First-principles data

m-hafnia, S_O-Cuᵢ, charge 0, spin 1/2, on the O site with 3 Hf at a mean 2.08 Å, about C1 symmetry, nucleus: Hf with 7 O at 2.08 to 2.28 Å and 1 Cu at 2.65 Å, 2.65 Å from the atom with the most spin by PBEsol on HSE06 geometries (remark: hardly checked against measurements for such a metal; this charge is never the stable one; the orbital term is left out, and may be large; the isotropic part lacks core polarization) -> isotropic hyperfine coupling constant of ¹⁷⁷Hf 26.7 MHz, ¹⁷⁷Hf anisotropic hyperfine parameter b (A∥ = a + 2b) 7.92 MHz
ZrO₂(1̄11) (monoclinic, hydroxylated, bridging OH at 4.5 nm⁻²), F atom (bonded to Zr of the surface) of reacted CF2 (split into CHFO (with OH from the slab, on Zr) and F (on Zr)), coverage 0.75 × 10¹⁴ cm⁻² by PBEsol ΔSCF on r2SCAN+rVV10 geometries (remark: its lab check passed, but had no case like this; other products may be lower) -> F 1s core-level binding energy (CLBE, from the surface's pre-adsorption vacuum level, aligned to one measured peak) 688.49 eV
monoclinic boron carbide (Cm), Pᵢ by DD-RSH-CAM (remark: a lower state may be missing; this method missed its lab check) -> highest stable charge q 3 e, lower end of the stable charge-state range -3 e
vapor-phase conversion of WO₂Cl₂ and BBr₃ into WO₂BrCl and BBr₂Cl by exchange of ligands by r2SCAN-D4//ωB97X-D3(BJ) (remark: not checked against measurements) -> ΔHr(T = 298 K) -12.8 kJ/mol
bare (101̄0)-oriented GaN surface, recoil ejection of Ga from the surface, Ga sitting 0.26 Å below the top atom, 3-fold coordinated to substrate N, kicked straight out along the normal, lateral cell area 0.99 nm², 0 K by PBEsol on r2SCAN geometries (remark: not checked against measurements) -> frozen-geometry removal energy E_rem of neutral Ga 9.34 eV
Ge(100)-(2×1):H with H–Ge–Ge–H dimers, C atom (in C2H6In; bonded to 3 H and In; one of 2 alike) of the adsorbed product of the step Ge-H* + InMe3 → Ge-InMe2* + CH4, coverage 0.78 × 10¹⁴ cm⁻² by HSE06 ΔSCF on r2SCAN+rVV10 geometries (remark: not checked against measurements; the product may have lower forms) -> C 1s CLS (ref.: C bonded to 3 H and In in InMe3 gas) -1.11 eV
cubic iridium (Fm3̄m), brittle cleavage along a (111) sheet of Os solutes occupying Ir lattice sites, 3.91 Os atoms/nm² (1 per 4 primitive surface cells), charge-neutral supercell, cleaved between atomic layers 2.22 Å apart by PBEsol on rescaled r2SCAN geometries (remark: not checked against measurements) -> relaxed work of separation W_sep (both surfaces combined) 5.51 J m⁻²
planar-constrained layered hexagonal phase of AlN with 2.08% of the cations replaced by Ti and 2.08% of the anions by C, fully relaxed Al₄₇TiCN₄₇ supercell, one special quasi-random structure by HSE06 on r2SCAN+rVV10 geometries (remark: this method missed its lab check) -> calculated Eg (counting any defect levels) 3.68 eV
hexagonal titanium diboride (P6/mmm), Li_Ti, chemical potentials bounded by the elemental phases or spontaneous vacancy formation, competing compounds not considered by optB86b-vdW on r2SCAN geometries (remark: not checked against measurements; may not be converged with the cell's size) -> solution energy of Li under Ti-rich conditions, relative to bulk Li 3.13 eV, solution energy of Li under B-rich conditions, relative to bulk Li -0.16 eV
amorphous In-Ga oxide (In:Ga = 1:1), O atom (bonded to 2 In and 1 Ga; 2.46 Å from the defect) at an O vacancy with one H 3.3 Å away (charge -1; as H on metal; the missing O was bonded to 1 In and 2 Ga; the metals nearest to the vacant site are In at 1.5 Å, Ga at 1.7 Å, Ga at 2.7 Å, Ga at 3.5 Å and In at 3.7 Å) by HSE06 on r2SCAN geometries (remark: such values missed their lab check; a learned potential made the glass; metals trap two of the electrons, and in HSE06 such forms are almost never as stable as charge +1) -> ¹⁷O quadrupole coupling constant (C_Q) 4.82 MHz
CH₂C(CH₂)NH₂–NiSi(010) adsorption system (nickel/silicon surface termination, Miller indices in the b < a < c setting) by RPBE//rev-vdW-DF2 (remark: the same calculation in rev-vdW-DF2 missed its lab check) -> ΔE_form with CH₄, NH₃ and H₂ gases as the energy reference 3.00 eV
4H-silicon carbide (P6₃mc), Ga_Si-Cᵢ, 4H, q = 0, Cs symmetry by RPBE at r2SCAN's lattice -> d(C–C) at the defect 1.297 Å
rhombohedral indium gallium zinc oxide (R3m), Sr_Ga, ordered cell, q = -1, no phonon-electron scattering, n_def = 1e20 cm⁻³, isotropic average by HSE06 (partly with r2SCAN force constants) + T-matrix and Boltzmann transport (remark: the same calculation in r2SCAN missed its lab check on dopants that give free carriers; the defect's scattering is probably a little low; the real, disordered material conducts heat much less well) -> lattice thermal conductivity at 300 K with a boundary scattering length of 20 nm 4.83 W/mK, lattice thermal conductivity at 300 K with a boundary scattering length of 100 nm 7.92 W/mK, lattice thermal conductivity at 300 K with a boundary scattering length of 1000 nm 13.0 W/mK
amorphous In-Ga-O with In:Ga = 2:1, O atom (bonded to 4 In; 2.32 Å from the defect) at interstitial H (charge +1; as a hydroxyl; nearest metals In at 2.3 Å, In at 2.5 Å, In at 2.8 Å, In at 2.8 Å and In at 2.8 Å) by r2SCAN (remark: such values missed their lab check; a learned potential made the glass) -> ¹⁷O quadrupole coupling constant (C_Q) -2.51 MHz, electric field gradient asymmetry parameter 0.64
zinc-blende GaAs (F-43m), As on Ga's site next to Te on As's site, charge 0, spin 1/2, about C3v symmetry, nucleus: Ga with 4 As at 2.45 to 2.46 Å, 3.18 Å from the atom with the most spin, mean of 3 alike by HSE06 -> ∫(ρ↑ − ρ↓) dV over the atom's Voronoi cell 0.010 electrons, s-orbital spin population in the atom's PAW sphere -0.001 electrons, p contribution to the site's PAW-sphere spin magnetisation -0.004 electrons, integrated d spin density inside the atomic PAW sphere 0.007 electrons
dissociation of adsorbed NH₃ into adsorbed NH₂ and H on F-precovered Ru(0001) (11.8 F atoms per nm²), periodic surface cell of 1.02 square nanometres by harmonic transition-state theory on r2SCAN+rVV10//rev-vdW-DF2 (remark: the same calculation in rev-vdW-DF2 missed its lab check on clean surfaces' barriers; the barrier may be too high, as the path starts above the reactants' lowest state) -> log10 of the rate constant of the forward reaction in s⁻¹ at 200 °C -11.7, log10 of the rate constant of the forward reaction in s⁻¹ at 300 °C -7.5, log10 of the rate constant of the forward reaction in s⁻¹ at 400 °C -4.5, log10 of the reverse reaction rate per site in s⁻¹ at unit coverages and 300 °C 6.4, log10(reaction probability per collision from the gas) at 300 °C, site blocking by the layer ignored -5.5
amorphous In-Ga-Zn oxide (In:Ga:Zn = 2:1:3), Zn atom (bonded to 4 O; 3.75 Å from the defect) at an O vacancy (charge 0; the missing O was bonded to 3 In and 1 Zn; nearest metals In at 1.7 Å, Zn at 1.9 Å, In at 2.5 Å, In at 2.6 Å and In at 3.2 Å) by HSE06 on r2SCAN geometries (remark: such values missed their lab check; a learned potential made the glass; includes a lasting rearrangement of the glass) -> electric quadrupole interaction constant C_Q(⁶⁷Zn) -23.4 MHz
(Ca, Zr) co-doped layered hexagonal AlN with 8.33% Ca and 8.33% Zr on the cation sites, layers held flat, lattice-matched in plane to wurtzite (0001), biaxially strained by +1%, one SQS supercell (Al₄₀Ca₄Zr₄N₄₈) by r2SCAN+rVV10 -> ECN of Al 3.6, average bond distance of Al to its bonded neighbors 1.863 Å, ECN of Ca 4.7, average bond distance of Ca to its bonded neighbors 2.181 Å, ECN of Zr 4.4, average bond distance of Zr to its bonded neighbors 2.059 Å
B1-phase ZnO with Li occupying 4.17% and Al occupying 4.17% of cation sites, fully relaxed Zn₄₄Li₂Al₂O₄₈ supercell, one special quasi-random structure by PBEsol (remark: not checked against measurements) -> lattice constant a 4.249 Å
diffusion of the interstitial H along the Σ5 (210)[001] symmetric tilt grain boundary in diamond-cubic Si, defect charge state 0 by DD-PBE0 (remark: not checked against measurements; a filled level lies in the conduction band, so the defect's own charge may not be the cell's; its electronic state is unsure) -> migration energy along [12̄0] 0.63 eV, migration barrier along the easiest direction, referenced to bulk -0.04 eV, migration barrier in the easiest direction minus the bulk's, plus the segregation energy -0.41 eV
clean (110)-oriented InP surface, Si atom (in Cl3Si; bonded to 3 Cl, and to P of the surface) of the adsorbed product of the step Si2Cl6 → SiCl3* + SiCl3* (SiCl3 = trichlorosilyl), coverage 0.68 × 10¹⁴ cm⁻² by r2SCAN on r2SCAN+rVV10 geometries (remark: the product may have lower forms) -> Bader charge on Si in the ground state 2.62 e, net Bader charge of the core-ionized silicon atom, core-hole charge included 1.57 e, adsorbate Bader electron gain in the core-hole state (overstates charge transfer) 1.04
ZrSi2 (Cmcm), interstitial Li by r2SCAN (remark: not checked against measurements) -> Li defect formation energy (reference: elemental bulk Li) 0.85 eV
sapphire (aluminum oxide), Se_O, charge +1, spin 1/2, about C2 symmetry, nucleus: Se with 4 Al at 2.18 to 2.33 Å, part of the defect and with the most spin by r2SCAN on HSE06 geometries (remark: this charge is never the stable one) -> ∫(ρ↑ − ρ↓) dV over the atom's Voronoi cell 0.577 electrons
substitutional defect Ta_Se in an unsupported 2H-WSe₂ sheet one monolayer thick by rev-vdW-DF2 (remark: such values missed their lab check) -> transition level ε(1+/0) measured from the VBM 0.87 eV, transition level ε(1+/0) measured down from the CBM 0.73 eV, ε(+1/0) − E_vac -4.45 eV, transition level ε(0/1-) measured from the VBM 1.56 eV, transition level ε(0/1-) measured down from the CBM 0.04 eV, ε(0/-1) − E_vac -3.76 eV